Simulation summary

| Crystal | Case | Method | Shortest N-Ir distance (adsorbate N, surface Ir) [Å] | N–H bond distance in the adsorbate [Å] | Intra-adsorbate N–N bond length [Å] |
|---|---|---|---|---|---|
| NH$_2$NH on Ir(111) with 11.6 preadsorbed F atoms per nm² | surface cell area 1.03 nm² | rev-vdW-DF2 | 2.10 | 1.04 | 1.44 |